Calculated properties

DFT (r2SCAN) run on Ag₅Au₅Ga₂ (C2/m) finished: number of electrons in occupied 4p states per Ga atom = 2.5, occupied Ga 4p band centre relative to E_F = -4.01 eV